At the rev-vdW-DF2 on r2SCAN+rVV10 geometries level, the reaction As-As + HF → As-F + H-As of one molecule with one As-As bond in As<sub>2</sub>Se<sub>3</sub> glass (for the bond with the lowest-energy transition state found) (remark: barely checked against measurements; a learned potential made the glass; probably about 0.2 eV too low, to judge by coupled cluster on molecules) shows an activation barrier (from the molecule's lowest state beside the bond) of 1.13 eV. According to LDA, polar orthorhombic HfO<sub>2</sub> (space group Pca2_1) with 6.25% of the cations replaced by Si and 6.25% by Sn (σ = 0, single SQS configuration, Hf<sub>28</sub>Si<sub>2</sub>Sn<sub>2</sub>O<sub>64</sub>) (remark: not checked against measurements; the polar phase is strongly distorted) has a mean optical permittivity of 5.02. At the optB88-vdW//rev-vdW-DF2 level, the reaction CH3I* → CH3* + I* on Si/Ti-terminated C54-TiSi2(131) (axes a < b < c) (remark: not checked against measurements) shows a reaction energy (each species adsorbed separately) of -1.55 eV. At the DD-PBE0 on HSE06 geometries level, Sn on Si's site next to Te on Si's site in diamond cubic Si [Fd-3m] (charge +1, spin 1/2, about C3v symmetry, nucleus: Si with 3 Si at 2.33 to 2.34 Å and 1 Te at 2.63 Å, with the most spin, mean of 3 alike) (remark: probably depends on the cell's size) shows a net spin on the atom (in its Voronoi cell) of 0.089 electrons. According to HSE06-D3(BJ)//r2SCAN+rVV10, the etch step (*N)2(*NH)SiH + HF(g) → (*N)2SiHF···*NH2 (HF adding across the Si-N back bond (to *NH)) on β-Si3N4(0001) with 6.0 NH2 and 6.0 NH per nm² (1.50 nm² cell) (remark: r2SCAN+rVV10 missed its lab check on barriers; a higher saddle may lie on the way) has an activation barrier (from the adsorbed state) of 1.22 eV. At the r²SCAN level, Fe substituting for Ga at an a-type threading edge dislocation (TED) in hexagonal GaN [#186] (Burgers vector 1/3⟨11-20⟩, line along [0001], glide plane (1-100), core structure: 8 ring, one defect per 10.4 Å of line) (remark: not checked against measurements) shows a transition level above the bulk valence band (+1/0, at the core) of 0.87 eV, a transition level above the bulk valence band (0/-1, at the core) of 1.57 eV and a transition level above the bulk valence band (+1/0, in the bulk) of 0.01 eV. At the r²SCAN level, diffusion of the pair of substitutional Si and a vacancy on Ni sites along the Σ3 (111)[1-10] symmetric tilt grain boundary in CsCl-type NiAl (remark: not checked against measurements; a path might leave an antisite behind; the defect's lowest form includes an antisite, and might come apart; a lower path may exist) shows a migration barrier in the easiest direction minus the bulk's of -0.30 eV and a migration barrier in the easiest direction minus the bulk's, plus the segregation energy of -1.59 eV. At the optB88-vdW on rev-vdW-DF2 geometries level, an ordered monolayer of the phosphonic acid C11H25O3P (R-PO(OH)2 → RPO3H* + ½ H2, R = undecyl) on (111) face of bare rhodium (4.02 molecules/nm², 1 per cell) (remark: this kind of calculation missed its lab check; such changes were mostly too negative; noisy by about 0.05 eV) shows a change in work function on coating of -1.29 eV. At the optB88-vdW//rev-vdW-DF2 level, the reaction CH3OH* → CH3O* + H* on Ir(111) precovered with 2.5 Me-amd per nm² (1.61 nm² cell, Me-amd: N,N'-dimethylacetamidinate) (remark: not checked against measurements) shows a reaction energy (each species adsorbed separately) of 0.16 eV. At the harmonic transition-state theory on optB88-vdW//rev-vdW-DF2 level, the reaction Ru(CH3)Cp(CO)2* + O* → Ru(CH3)(CO)2* + cyclo[CH(O)CHCHCHCH]* on Ru(0001) (remark: the same calculation in rev-vdW-DF2 missed its lab check on barriers; a ligand is bound by another atom than usual; only an estimate, as no saddle converged) shows a log10 of the backward rate constant in s⁻¹ (300 °C, per site at unit coverages) of 1.9. According to DD-RSH-CAM, a substitutional Bi impurity at the Ta site in orthorhombic Ta<sub>3</sub>N<sub>5</sub> [#63] (Wyckoff position 4c, coordinated by 6 N at an average distance of 2.08 Å) (remark: spin-orbit coupling matters here, and is left out) has a transition level above valence band (+4/0) of 0.71 eV, a transition level below conduction band (+4/0) of 1.60 eV, a transition level above valence band (0/-2) of 1.45 eV and a transition level below conduction band (0/-2) of 0.86 eV. According to one-shot HSE06 on r2SCAN+rVV10 orbitals and geometries, a free-standing (112) film of 8 cation layers cut from tetragonal (P42/nmc) ZrO2 (indexed on a 3.6 × 3.6 × 5.2 Å cell, with 1 H2O taken up on each face per 37 Å² cell) (remark: not checked against measurements; the bare film is only metastable; it may have no barrier to the lower form; sensitive to the arrangement of H; only metastable) has a change in ionisation energy from the bare film (from the bulk band edge, mean of both faces) of 0.57 eV.